Ba2H2BrI (No. 99) / r2SCAN / volume 28 Å³/atom
LiSe (No. 64) / B3LYP / calculated band gap 2.2 eV
KLiS (P4/nmm) / vdW-DF-cx / volume 22 Å³/atom
HfSe (P63/mmc) / WC / density of states within about 0.4 eV of the Fermi level 0.325 states/eV per atom
TiRhAl2 (P-6m2) / PET-OMAD-S (machine-learned potential) (remark: without LO-TO splitting) / top optical phonon 361 cm-1
CaPdCuGe2 (No. 119) / LAK / calculated band gap 0.0 eV
PtSnS2Te2 (No. 156) / optPBE-vdW / volume 26 Å³/atom
CdGa2O4 (No. 111) / GFN1-xTB (tight binding) / volume 15 Å³/atom
CsKHgF6 (P3m1) / PET-MAD-S 1.6 (machine-learned potential) / lowest optical phonon at the zone centre (negative if imaginary) 56.12 cm⁻¹
Cd4Hg2S3TeSe2 (No. 8) / SevenNet-0 (machine-learned potential) / lowest optical phonon at the zone centre (negative if imaginary) 24.38 cm⁻¹
Y4AuZn2Al (No. 166) / r2SCAN / phonon-limited resistivity at 300 K 46 μΩ cm
Al3BP4 (No. 160) / LDA / calculated band gap 1.0 eV
AuAlS2 (No. 122) / mBJ (remark: doubtful) / hole mass (harmonic mean over directions) 1.502 m_e
Rb2PbCd2S4 (C2/m) / PBEsol / lowest optical phonon at the zone centre (negative if imaginary) 36.89 cm⁻¹ / mean electronic relative permittivity 5.650 / long-wavelength refractive index (mean over directions) 2.377
CsGeSbBr6 (No. 149), on the lattice of CsSnSbBr6 / r²SCAN0 / calculated band gap 4.1 eV
Cu3In (No. 139) / HSE06 / density of states within about 0.2 eV of the Fermi level 0.234 states/eV per atom / mean Fermi velocity 14.64 10⁵ m/s
Hf3Co2Cu (P4/mmm) / HSE06 / lowest optical phonon at the zone centre (negative if imaginary) 37.96 cm⁻¹
Ni2AlSi (Fm-3m) / PBEsol / elastic constant C44 102.8 GPa / Poisson's ratio (Hill average) 0.357 / longitudinal speed of sound in a polycrystal 6.609 km/s / transverse speed of sound in a polycrystal 3.118 km/s / elastic Debye temperature 467.3 K
NaBTiO4 (I-4) / r2SCAN (remark: doubtful) / hole mass (harmonic mean over directions) 3.617 m_e
NbTa2Ru3 (No. 65) / PBEsol / bulk modulus 250 GPa
BaCuZn3 (No. 107) / PBEsol / bulk modulus 54 GPa
Rb2GeF4Br2 (No. 139), +0.75% biaxial strain in the (100) plane / B3PW91 / calculated band gap 5.6 eV
CdSiPBi (I212121), +2.4% uniaxial strain along [010] / HSE06 / volume 27 Å³/atom
NiSnO3 (No. 148), -2.25% uniaxial strain along [11-20], other dimensions held / PET-OMat-S (machine-learned potential) / energy relative to the unstrained cell 5.351 meV/atom / uniaxial stress, positive in tension -6.673 GPa
Ag7Pt (No. 225) / PBEsol / density of states within about 0.2 eV of the Fermi level 0.234 states/eV per atom / shear modulus (Hill average) 46.08 GPa / Young's modulus (Hill average) 124.5 GPa / elastic constant C11 172.9 GPa / elastic constant C12 121.3 GPa / elastic constant C44 67.98 GPa
CoAlSi (No. 11), at 9 GPa / HSE03 / calculated band gap 0.0 eV
Ta4Nb4MnFe (No. 65), +2.4% uniaxial strain along [010], other dimensions held / PBEsol (remark: doubtful) / energy relative to the unstrained cell 9.558 meV/atom
NaMg2InSeS3 (Cm) / PET-OMAD-S (machine-learned potential) / bulk modulus 44 GPa
B3As2Sb (Imm2), +1.5% uniaxial strain along [010] / TM / calculated band gap 0.6 eV
Sr4GeSn (No. 166) / LDA (remark: without LO-TO splitting) / top optical phonon 130 cm-1
LaPdGaSi (R3m) / PBEsol / phonon-limited resistivity at 300 K 30 μΩ cm
Rb2MnI4 (No. 139) / HSE06 / calculated band gap 3.6 eV